Calculated properties

- Mg4Pt4ZnIn3 (P-43m, no. 215): r2SCAN+D3(BJ)-ATM (remark: doubtful) energy relative to the composition-weighted average of MgPtIn and MgPtZn in their F-43m forms 14.24 meV atom⁻¹